First-principles data

compound & space group & theory & electron density of states mass [m_e] & effective density of conduction states at 300 K [per cm³] & distance to the next conduction band [eV] & hole mass [m_e] & hole density of states mass [m_e] & effective density of valence states at 300 K [per cm³] \\
\hline
Mg₂O₅S & C2/m & DFT (r2SCAN) & 0.51 & 9e+18 & 2.21 & 5.8 & 9.1 & 6.9e+20 \\